Ga3NAsSb (010) surface in Imm2, 7.8 Å film; r²SCAN; surface energy 0.4 J/m2
MgY2Sc in P4/mmm, (110) surface, 5.0 Å film; GGA-PBEsol; surface energy 1.0 J/m2
La3FeC3 (001) surface in Cmcm, 8.2 Å film; r²SCAN (remark: doubtful); surface energy 0.9 J/m2
In3AlSb4 (100) surface in C2/m, 21.0 Å film; GGA-PBEsol; surface energy 0.5 J/m2
La2Si2O7 (lanthanum disilicate) in C2/m, (110)-oriented surface, 17.0 Å film; r²SCAN; surface energy 0.9 J/m2
AgGa2Al3 (010) surface in C2/m, 13.0 Å film; HSE (remark: doubtful: it includes the strain energy of another functional's geometry); surface energy 0.8 J/m2
Rh4Pt5Zn (101) surface in P4/mmm, 8.1 Å film; HSE (remark: doubtful: it includes the strain energy of another functional's geometry); surface energy 2.1 J/m2
HfSn2GeO8 in Cmmm, (010) surface, 10.0 Å film; GGA-PBEsol; surface energy 1.2 J/m2
vacancy-ordered double perovskite cesium tellurium bromide (111) surface, 6.3 Å film; DFT-LDA (remark: doubtful: it includes the strain energy of another functional's geometry); surface energy 0.1 J/m2
Zr2AlN (11-20) surface in R-3m, 4.8 Å film; optB88-vdW (remark: doubtful: it includes the strain energy of another functional's geometry); surface energy 2.0 J/m2
Y6CoCu5 (001) surface in Immm, 7.2 Å film; GGA-PBEsol; surface energy 1.2 J/m2
Co2Pt2Ni5 in C2/m, (100) surface, 10.2 Å film; GGA-PBEsol; surface energy 2.8 J/m2
Cd4HgSeTe4 (100) surface in Imm2, 9.1 Å film; r2SCAN+SOC (remark: doubtful: it includes the strain energy of another functional's geometry); surface energy 0.2 J/m2
Ca2Ni3CuSi2 (11-20) surface in P3m1, 9.9 Å film; HSE12s (remark: doubtful: it includes the strain energy of another functional's geometry); surface energy 1.4 J/m2
HfGeS (100) surface in P4/nmm, 9.0 Å film; PET-OMAD-S (machine-learned potential); surface energy 1.3 J/m2
ZrPS (100) surface in P4/nmm, 5.3 Å film; r²SCAN; surface energy 1.2 J/m2
NbMo5 in C2/m, (010) surface, 6.7 Å film; r2SCAN+SOC (remark: doubtful: it includes the strain energy of another functional's geometry); surface energy 3.1 J/m2
Hf2MoRu in P4/mmm, (110) surface, 11.4 Å film; r2SCAN+SOC (remark: doubtful: it includes the strain energy of another functional's geometry); surface energy 2.5 J/m2
InGa3N3As (010) surface in Cm, 7.0 Å film; MACE-MPA-0 (machine-learned potential); surface energy 0.4 J/m2
Sc2Ni2Si (100) surface in Immm, 5.8 Å film; HSE (remark: doubtful: it includes the strain energy of another functional's geometry); surface energy 1.9 J/m2
VRu4Ge3 in I4/mmm, (100) surface, 8.4 Å film; HSE (remark: doubtful: it includes the strain energy of another functional's geometry); surface energy 1.8 J/m2
BaNi2Si (11-20) surface in P63/mmc, 10.0 Å film; SevenNet-l3i5 (machine-learned potential); surface energy 0.7 J/m2
SrRuSn3 in I4mm, (100) surface, 7.2 Å film; PET-OMat-S (machine-learned potential); surface energy 0.7 J/m2
YAgSe2 (11-20) surface in P-3m1, 8.0 Å film; MACE-MPA-0+D3(BJ) (machine-learned potential); surface energy 0.9 J/m2